First-principles data

According to r2SCAN+rVV10, the band of the bend of OH bonded to La and Si (the highest in wavenumber of 3 such; one mode per cell) at the reacting site before the step La-O-H* + Hf(NMe2)4 → La-O-Hf(NMe2)3* + HNMe2 (earlier: LaCp3 binds at O-H and loses Cp as CpH, then H2O replaces the grafted group's Cp with OH, releasing CpH (twice)) on hydroxylated (101) face of α-cristobalite SiO2 with 4.9 OH nm⁻² present as single silanols (1.6 nm² cell) (remark: such values missed their lab check in r2SCAN+rVV10; other bonds also changed, which the equation doesn't show) has a harmonic wavenumber of 1143 cm-1 and a harmonic wavenumber with D in place of H of 840 cm-1.